formula; functional; E_rel (start = 0) [eV]
Si: silicon with 2 Si added, in charge state +2, structure bbb4d9; PBEsol; 0.12